Compound & Space group & Functional & Mean electron mass [m_e] \\
\hline
CsTl₂AsO₄ & Imm2, orthorhombic & r2SCAN & 0.46 \\
ZnPdBr6 & C2/m & r2SCAN+rVV10 & 0.38 \\
KCe₂CuS₄ & Cmcm, orthorhombic & r2SCAN & 1.00 \\
Ba₄ZrTi₃O₁₂ & I4mm, tetragonal & r2SCAN & 0.73 \\
RbO₃ & P2₁/c, monoclinic & r2SCAN & 18.00 \\
Zn₂NF & I4̄2d, tetragonal & r2SCAN & 0.23 \\
Cd2(BO3)F & Pnma & r2SCAN & 0.40 \\
Cs5AgAs2 & R-3m & r2SCAN+rVV10 & 0.53 \\